Simulation summary

Q: What does HSE06 give for a chlorine–chlorine defect pair (Cl(O)–Cl(O)) in sapphire (aluminum(III) oxide) (defect charge +1, electron spin 1/2, point symmetry ~C1) (remark: this charge is never the stable one)?
A: The total aluminum spin population is 0.56 electrons, the total chlorine spin population is 0.00 electrons and the total oxygen spin population is 0.44 electrons.

Task: estimate the r2SCAN on HSE06 geometries result for a hafnium–titanium defect pair (Hf(Al)–Ti(Al)) in wurtzite aluminium nitride (+1 charge state, S = 1/2, symmetry close to Cs).
Answer: total aluminum spin population 0.06 electrons, total hafnium spin population 0.05 electrons, total nitrogen spin population 0.12 electrons and total titanium spin population 0.78 electrons